{"formula": "hydroxylated m-ZrO₂(1̄11) with 4.5 bridging OH/nm²", "case": "reaction O-H* + HfCpCl3 → O-HfCl3* + CpH (HfCpCl3 = trichloro(cyclopentadienyl)hafnium), in-plane cell area 1.33 nm²", "xc": "r2SCAN+rVV10", "Bader charge of the reacting O atom at the transition state [e]": -1.24, "Bader charge of the reacting H atom at the transition state [e]": 0.40, "Bader charge of the reacting Hf atom at the transition state [e]": 2.53}
{"formula": "O-vacancy defect in a-In-Ga-Zn-O of metal composition In:Ga:Zn = 10:1:1 (atomic)", "case": "realization no. 2 of the 177-atom cell, electron chemical potential at the CBM, atomic reference ½O₂", "xc": "HSE06", "remark": "a learned potential made the glass; not checked against measurements; the highest saddle's energy is only estimated", "lowest formation energy plus long-range migration barrier (charge +2) [eV]": 2.40}
{"formula": "adsorbed Mo cluster of 2 atoms on alpha-cristobalite SiO₂ (101) having 4.9 Si-CH₃ terminations per nm²", "case": "without surface reaction", "xc": "rev-vdW-DF2", "remark": "the same calculation in r2SCAN+rVV10 missed its lab check; rests on an intact structure that is metastable against reacting with the surface; the flat form isn't level", "energy of the heaped or upright form less the flat-lying form [eV]": -0.13}
{"formula": "amorphous In₃GaZn₂O₈ with an amorphous Al₂O₃ overlayer", "case": "O atom (bonded to 1 H at 1.00 Å, 1 Ga at 1.87 Å and 1 Zn at 1.97 Å; bonded to the added H; 2.5 Å into the amorphous In3GaZn2O8 from the interface) at an O vacancy with added 2 H (charge +4; 0.3 Å into the amorphous In3GaZn2O8 from the interface) in a stack", "xc": "HSE06 ΔSCF", "remark": "atoms' shifts narrowly missed their lab check; one small model of the interface; includes a wider rearrangement of the stack; the passivant doesn't stay bonded at the defect; a lower structure may be missing", "core-level O 1s binding-energy shift (relative to the mean line inside the amorphous In3GaZn2O8 without the defect) [eV]": 2.11}
{"formula": "the gas-phase dissociation Mo(C2H4)(CO)2 → Mo(C2H4)(CO) + CO", "xc": "CCSD(T)//ωB97X-D3(BJ)", "remark": "not checked against measurements; some of this molecule's thresholds have a large triples correction; a ground state's spin is unsure", "bond dissociation energy at 0 K [eV]": 2.18}
{"formula": "GaN", "sg": "P63mc", "case": "In on Ga's site at the inversion domain boundary of the type IDB* on (10-10), charge 0", "xc": "PBEsol on r2SCAN geometries", "remark": "not checked against measurements", "segregation energy (on the site nearest the fault plane, negative if bound) [eV]": 0.017, "segregation energy (on the lowest site near the fault, negative if bound) [eV]": -0.006}
{"formula": "Pb-doped m-ZrO₂ (P21/c), 9.38 cat% Pb, with 4.69% compensating O vacancies", "case": "fully relaxed Zr₂₉Pb₃O₆₁ supercell, one special quasi-random structure", "xc": "HSE06", "remark": "not checked against measurements", "shortest edge of the pseudocubic cell [Å]": 5.125, "middle edge of the pseudocubic cell [Å]": 5.253, "longest edge of the pseudocubic cell [Å]": 5.342}
{"formula": "aqueous-phase scission by H₃PO₄ of the silicon–oxygen bond in Si(OH)₃-OPO(OH)₂ (a cluster representing phosphorus-doped silica glass)", "case": "3 additional explicit water molecules, 1 M etchant, associative mechanism", "xc": "ωB97M-V/SMD//B3LYP-D4", "remark": "this method missed its lab check; the change with temperature is unreliable", "Gibbs energy barrier at 80 °C (largest rise from the reactants or any minimum reached first) [kJ/mol]": 38.0, "log10 of the Eyring rate per bond in s⁻¹ (80 °C, 1 mol/L of etchant)": 7.2, "Gibbs energy barrier at 160 °C (largest rise from the reactants or any minimum reached first) [kJ/mol]": 57.3, "log10 of the Eyring rate per bond in s⁻¹ (160 °C, 1 mol/L of etchant)": 6.0}
{"formula": "the aqueous reaction HCl + Ge(OH)3(NHGeH3) → GeH3(NH2) + GeCl(OH)3", "case": "undissociated molecules at 1 mol/L in pure water, no explicit solvent", "xc": "ωB97M-V/C-PCM//B3LYP-D4", "remark": "checked against only a few measurements", "Gibbs energy of reaction at 25 °C [kJ/mol]": -39.0}
{"formula": "one Cs atom on free-standing monolayer h-BN with a four-atom hole (one N and its three neighbours) whose 6 rim atoms are replaced by O", "case": "where it lands", "xc": "r2SCAN+rVV10", "remark": "this method missed its lab check", "distance from the sheet's mid-plane [Å]": 1.88}
{"formula": "amorphous InGa₃Zn₂O₈ with an amorphous Al₂O₃ overlayer", "case": "Ga atom (bonded to 1 H at 1.65 Å and 3 O at 1.79 to 1.89 Å; bonded to the added H; 0.6 Å into the amorphous InGa3Zn2O8 from the interface) at an O vacancy with added 2 H (charge +2; 0.9 Å into the amorphous InGa3Zn2O8 from the interface) in a stack", "xc": "r2SCAN ΔSCF on HSE06 geometries", "remark": "atoms' shifts narrowly missed their lab check; one small model of the interface; includes a wider rearrangement of the stack", "core-level Ga 2p binding-energy shift (relative to the same atom without the defect) [eV]": 0.56}
{"formula": "intermediate in the gas-phase exchange of ligands between TiF₄ and AlI₃ to give TiF₃I and AlFI₂", "case": "singlet, both breaking and forming bonds present", "xc": "ωB97M-V//ωB97X-D3(BJ)", "remark": "not checked against measurements", "enthalpy at 298 K relative to the separated reactants [kJ/mol]": -66.1}